Within DFT (PBE), rhombohedral Sn₃Ge₃N₈ (R3) is found to have an E_f of 0.25 eV atom⁻¹.